compound & case & method & remark & thermochemical threshold energy at 0 K [eV] \\
\hline
gas-phase electron-impact dissociative ionization e + ScH2(NH2) → ScH2⁺ + NH2 + 2e & - & ωB97M-V//ωB97X-D3(BJ) & not checked against measurements; a ground state's spin is unsure & 11.04 \\
gas-phase reaction e + ScH2(NH2) → ScH(NH2) + H⁺ + 2e & - & r²SCAN-D4//ωB97X-D3(BJ) & not checked against measurements & 16.67 \\
gas-phase dipolar dissociation e⁻ + SnH2(AsH3) → SnH2⁻ + AsH3⁺ + e⁻ & - & B2GP-PLYP-D3(BJ)//ωB97X-D3(BJ) & not checked against measurements & 9.12 \\
gas-phase reaction e + WO2(OH)2 → WO(OH)2 + O⁺ + 2e & - & CCSD(T)//ωB97X-D3(BJ) & not checked against measurements & 20.48 \\
the gas-phase dissociative ionization e⁻ + NEt3 → NEt2 + C2H5⁺ + 2 e⁻ & parent molecule: triethylamine & CCSD(T)//ωB97X-D3(BJ) & - & 11.27 \\
dissociative electron attachment to gas-phase LaI3 yielding I⁻ and LaI2 & - & r²SCAN-D4//ωB97X-D3(BJ) & not checked against measurements & 0.85 \\
gas-phase reaction e + CH2FCH2F → CH2FCH2 + F⁺ + 2e & parent molecule: 1,2-difluoroethane & r²SCAN-D4//ωB97X-D3(BJ) & - & 22.11 \\
gas-phase dissociative electron attachment e⁻ + Si(iPr)F2 → Si(iPr)F⁻ + F & - & ωB97M-V//ωB97X-D3(BJ) & not checked against measurements & 4.65 \\
gas-phase dissociative electron attachment e⁻ + MeC≡CMe → CH3CCCH2 + H⁻ & parent molecule: 2-butyne & PBE0-D3(BJ)//ωB97X-D3(BJ) & not checked against measurements & 3.04 \\
gas-phase EI fragmentation W(PH3) + e⁻ → [PH3]⁺ + W + 2e⁻ & - & PBE0-D3(BJ)//ωB97X-D3(BJ) & not checked against measurements; includes a large, rough spin-orbit shift; a ground state's spin is unsure; the neutral has a lower form & 10.40 \\
dissociative electron capture by gaseous TiCl3(NCO) to form the TiCl3⁻ anion and neutral NCO & - & B2GP-PLYP-D3(BJ)//ωB97X-D3(BJ) & not checked against measurements & 2.31 \\
the gas-phase ion-pair formation e⁻ + TaH2Cl3 → TaH2Cl2⁺ + Cl⁻ + e⁻ & - & CCSD(T)//ωB97X-D3(BJ) & not checked against measurements & 8.34 \\
gas-phase electron-impact dissociative ionization e + Mo(NH2)4 → Mo(NH2)3⁺ + NH2 + 2e & - & r²SCAN-D4//ωB97X-D3(BJ) & not checked against measurements & 9.31 \\
the gas-phase ion-pair formation e⁻ + SiMe3(dmp) → SiMe3⁻ + dmp⁺ (rearranged) + e⁻ & dmp: 3-dimethylaminopropyl & ωB97M-V//ωB97X-D3(BJ) & not checked against measurements & 7.91 \\
dissociative electron attachment to gas-phase MoCl2Br2 yielding Br⁻ and MoCl2Br & - & PBE0-D3(BJ)//ωB97X-D3(BJ) & not checked against measurements & -0.40 \\
gas-phase dissociative electron attachment e⁻ + SiEt2 → SiEt⁻ + C2H5 & - & CCSD(T)//ωB97X-D3(BJ) & not checked against measurements & 2.08 \\
the gas-phase dissociative ionization e⁻ + SiH(OH) → Si(OH) + H⁺ + 2 e⁻ & - & PBE0-D3(BJ)//ωB97X-D3(BJ) & not checked against measurements & 16.61 \\
the gas-phase dissociative ionization e⁻ + GeMe(OMe)3 → Ge(OMe)3⁺ + CH3 + 2 e⁻ & - & r²SCAN-D4//ωB97X-D3(BJ) & not checked against measurements & 10.29 \\
the gas-phase dissociative electron attachment e⁻ + ZrF2(NMe2) → ZrF(NMe2) + F⁻ & - & B2GP-PLYP-D3(BJ)//ωB97X-D3(BJ) & not checked against measurements; a ground state's spin is unsure & 3.69 \\
reaction CClBr2I(g) + e⁻ → CClBr2⁺(g) + I⁻(g) + e⁻ & - & r²SCAN-D4//ωB97X-D3(BJ) & not checked against measurements & 6.29 \\
gas-phase ion-pair process e⁻ + C3H6 → C2H3⁺ + CH3⁻ + e⁻ & parent molecule: propene & CCSD(T)//ωB97X-D3(BJ) & not checked against measurements & 12.84 \\
dissociative attachment process e + GaHBr → Br + GaH⁻ in the gas phase & - & r²SCAN-D4//ωB97X-D3(BJ) & not checked against measurements & 2.36 \\
gas-phase dissociative electron attachment e⁻ + tBuCOOH → (CH3)2CC(O)OH + CH3⁻ & parent molecule: pivalic acid & B2GP-PLYP-D3(BJ)//ωB97X-D3(BJ) & not checked against measurements & 3.28 \\
reaction PHF2(g) + e⁻ → PHF⁺(g) + F(g) + 2e⁻ & - & r²SCAN-D4//ωB97X-D3(BJ) & not checked against measurements & 14.70 \\